First-principles data

According to SevenNet-0 (machine-learned potential), Zr₂YN₃ (I4/mmm, #139) (biaxially strained by -0.5% in the (001) plane) has a V/N of 13.0 A^3/atom.

According to HSE06, BaCaMg2Au4Sn2 (C222) has a V/N of 24.5 A^3/atom.

At the MACE-MPA-0 (machine-learned potential) level, AlGa₅P₄Sb₂ (Pmm2, #25) (biaxially strained by -0.75% in the (001) plane) shows a V/N of 23.3 A^3/atom.

According to PET-OMAD-S (machine-learned potential), InGa4P4Sb (R3m) has a V/N of 22.5 A^3/atom.

At the r2SCAN-L level, Ga₂FeSi (P6₃/mmc, #194) shows a V/N of 13.6 A^3/atom.

At the SevenNet-0 (machine-learned potential) level, RuW2N3 (Cm) shows a V/N of 11.2 A^3/atom.

At the HSE06 level, Mo₅Ta (Cmmm, #65) shows a V/N of 15.8 A^3/atom.

At the PBEsol level, Ga₄MgO₇ (C2/c, #15) shows a V/N of 12.3 A^3/atom.